DFT results

DFT (PBEsol) gives GaAlPAs in P3m1, no. 156 (-1.5% biaxial strain parallel to (0001)) an electron effective mass of 0.25 m₀.

r2SCAN+D3(BJ) predicts that BaP$_2$O$_4$H$_4$ in Ccce, no. 68 (uniaxial strain ε = -1% along [001]) has an electron effective mass of 0.72 m₀.

r2SCAN+D3(BJ) predicts that LiAsO$_2$ in P4/nmm, no. 129 has an electron effective mass of 0.28 m₀.

hybrid DFT (HSE06) predicts that Na$_3$TaS$_4$ in I$\bar{4}$2m, no. 121 has an electron effective mass of 1.02 m₀.

hybrid DFT (HSE06) gives Pb2ZrTiN4 in P4mm an electron effective mass of 0.31 m₀.

HSE12 gives NaAlSe2 in I-42d an electron effective mass of 0.23 m₀.

r2SCAN+D3(BJ)-ATM predicts that Li$_{10}$Zn$_4$O$_9$ in P4$_2$/nmc, no. 137 (+1.5% biaxial strain parallel to (001)) has an electron effective mass of 0.52 m₀.

rVV10 gives C6H12N2S4Sn in C2/c (remark: doubtful) an electron effective mass of 2.20 m₀.

DFT (r2SCAN) predicts that BiAgSeTe in R$\bar{3}$m, no. 166 has an electron effective mass of 0.14 m₀.

r2SCAN+D3(BJ)-ATM gives C14H4S12 in P-1 (-1.2% biaxial strain in the (010) plane) an electron effective mass of 2.44 m₀.

HLE16 predicts that K2SCl4Br2 in I4/mmm has an electron effective mass of 0.90 m₀.

DFT (PBEsol) gives ZnHfO$_3$ in R$\bar{3}$c, no. 167 an electron effective mass of 0.38 m₀.

GLLB-SC predicts that tetragonal SrHfO3 in I4/mcm (+1.5% uniaxial strain along [110]) has an electron effective mass of 0.68 m₀.

TASK gives AlGaS$_2$ in Cm, no. 8 (remark: doubtful) an electron effective mass of 0.55 m₀.

mBEEF gives InAlPSb in P-4m2 an electron effective mass of 0.13 m₀.

DFT (r2SCAN) predicts that C$_2$ZnN$_2$Se$_2$ in P2$_1$/c, no. 14 has an electron effective mass of 1.13 m₀.

DFT (LDA) gives CsRbAg$_6$Te$_4$ in C2/m, no. 12 (uniaxial strain ε = +1.6% along [001]) an electron effective mass of 0.41 m₀.

DFT (r2SCAN) gives Li$_5$SbO$_5$ in C2/m, no. 12 an electron effective mass of 0.56 m₀.

DFT (r2SCAN) gives BAlN$_2$ in Pca2$_1$, no. 29 an electron effective mass of 0.69 m₀.

DFT (r2SCAN) predicts that BaCuPS$_4$ in I$\bar{4}$, no. 82 has an electron effective mass of 1.54 m₀.

DFT (PBEsol) predicts that CaTiSeO$_6$ in P312, no. 149 has an electron effective mass of 0.67 m₀.

hybrid DFT (HSE06) gives Pb$_2$CaB$_2$Se$_6$ in C2/m, no. 12 an electron effective mass of 0.31 m₀.

MVS predicts that Zn$_2$SeO in P$\bar{4}$m2, no. 115 has an electron effective mass of 0.18 m₀.

HSE06+D3 predicts that C$_{10}$H$_{10}$O$_4$Te$_2$ in P$\bar{1}$, no. 2 has an electron effective mass of 1.17 m₀.

HSE06+D3(BJ) predicts that CBr$_3$F in Pnma, no. 62 (under 4.5 GPa) has an electron effective mass of 2.79 m₀.

DFT (LDA) predicts that a 2D form of As$_5$P (ε$_{biax}$ = +0.75% in plane) (remark: doubtful: the gap is so narrow that the bands may be inverted) has an electron effective mass of 0.28 m₀.

DFT (PBEsol) predicts that Cs$_2$Mg$_2$Zn$_6$As$_3$P$_3$ in Fmm2, no. 42 (57% unlike-species pairs, Fmm2 ordering) (remark: doubtful: the gap is so narrow that the bands may be inverted) has an electron effective mass of 0.20 m₀.

r2SCAN+D3(BJ) predicts that RbVOCl$_4$ in C2, no. 5 (remark: doubtful) has an electron effective mass of 3.09 m₀.

WC gives In$_2$TaNbO$_8$ in P2, no. 3 an electron effective mass of 1.14 m₀.

GFN1-xTB (tight binding) predicts that 3C-SiC (+2% biaxial strain in (111), no Poisson relaxation) has an electron effective mass of 0.44 m₀. Experimentally, unstrained SiC (zincblende, F-43m) has an electron mass of 0.31 m_e.

DFT (PBEsol) predicts that La4Ti3O12 in R-3 (-3% biaxial strain in the (11-20) plane) has an electron effective mass of 1.18 m₀.

DFT (r2SCAN) predicts that Cu$_4$SiGeS$_6$ in P1, no. 1 has an electron effective mass of 0.23 m₀.